Computed values

Formula & Space group & Method & Remark & Highest zone-center phonon [cm⁻¹] \\
\hline
Nd$_2$Zr$_3$O$_9$ & P$\bar{1}$ & r²SCAN & without LO-TO splitting & 752 \\
RbGdHf2O6 & Cmc21 & r²SCAN & without LO-TO splitting & 796 \\